Simulation summary

- bare amorphous InGaZnO4, surface Zn atom (bonded to 3 O, and to N of the adsorbate; 1.6 Å below the adsorbate-free surface's top heavy atom) beside intact adsorbed pyridine, coverage 0.86 per nm²: r²SCAN ΔSCF on r²SCAN+rVV10 geometries (remark: its lab check passed, but had no case like this; one small patch, and a learned potential made the glass) Zn 2p3/2 relative binding energy (substrate line set to zero) 0.17 eV, initial-state contribution to the substrate-referenced zinc 2p3/2 binding-energy shift 0.17 eV, relaxation contribution to the Zn 2p3/2 chemical shift with respect to the substrate peak 0.00 eV
- a-SiO2 with an OH site density of 4.1 sites/nm², reaction O-H* + AlCl3 → O-AlCl2* + HCl at a full inhibitor layer of (dimethylamino)trimethylsilane (bound by SiMe3(NMe2) + H* → SiC3H9* + C2H7N; 2.8 per nm²), 1.45 nm² supercell, gas pressure 10 Pa: transition-state theory on r²SCAN+rVV10 (remark: not checked against measurements; one patch of a glass that a learned potential made; the slab has a lower form; with estimated vibrations) lg(r_net / s⁻¹) per site, competing pathways excluded, T = 150 °C -5.5, lg(r_net / s⁻¹) per site, competing pathways excluded, T = 250 °C -4.5, lg(r_net / s⁻¹) per site, competing pathways excluded, T = 350 °C -3.8